DFT results

Task: estimate the r²SCAN result for OsAl [Pm-3m].
Answer: density of states within about 0.2 eV of the Fermi level 0.614 states/eV per atom and mean Fermi velocity 7.304 10⁵ m/s

Task: estimate the SevenNet-l3i5 (machine-learned potential) result for the (001) face of PbBiO2F [P21/m, #11] (film 14.4 angstroms in thickness).
Answer: surface energy 0.37 J/m²

Task: estimate the MS2 result for C_{O} (5-fold site) in Ca2SnO4 [Pbam, #55] (sublattice concentration 1/32).
Answer: computed widest gap near the Fermi level 1.630 eV and computed gap between filled and empty levels 1.630 eV
As measured, undoped Ca2SnO4 (Pbam) has a band gap of 5.05 eV.

Task: estimate the HSE12+SOC result for a (100)-oriented film of Na2Tl3Br5 (thickness t ≈ 13 Å (ordered-cell indices), Cs substitution at the outermost Tl sites).
Answer: electron affinity 1.28 eV

Q: What does HSE give for Sn_{Ga} (site 2 of 3) in Ca2ZnGa4Al3 [C222, #21] (sublattice concentration 1/12)?
A: The density of states within about 0.4 eV of the Fermi level is 0.191 states/eV per atom.

Q: What does LDA give for a (001)-oriented film of Ni5GeAs2 (thickness ≈ 11 Å, indices referred to the ordered cell)?
A: The density of states within about 0.2 eV of the Fermi level is 0.607 states/eV per atom.

Q: What does r2SCAN+SOC give for Y_{Sc} in Sc2RhGa8 [Cmmm, #65] (sublattice concentration 1/6)?
A: The density of states within about 0.4 eV of the Fermi level is 0.305 states/eV per atom.

Task: estimate the BLYP result for the (100) surface of Zr2InAl [I-4m2] (4.1 Å film) (remark: doubtful: it includes the strain energy of another functional's geometry).
Answer: surface energy 1.04 J/m²

Q: What does HSE give for the (010) face of Ga2BP3 [Cm, #8] (film 16.3 angstroms in thickness)?
A: The electron affinity is 4.72 eV.

Q: What does GGA-PBEsol give for Cr_{Ge} (6-fold site) in post-titanite CaGe2O5 (sublattice concentration 1/8)?
A: The substitution energy is -0.30 eV.

Q: What does MS0 give for the (10-11) surface of ZrGe2O6 [P-31m] (12.4 Å film)?
A: The electron affinity is 3.52 eV.

Task: estimate the r2SCAN+SOC result for Cu_{Hg} in cinnabar-type HgSe (sublattice concentration 1/12) (remark: doubtful: it includes the strain energy of another functional's geometry).
Answer: substitution energy 0.95 eV